Simulation summary

When Ga4TeS3 in Pm, no. 6 (+3.38% shear strain between [100] and [010]) is calculated with LC-ωPBE, the calculated energy gap is 6.58 eV.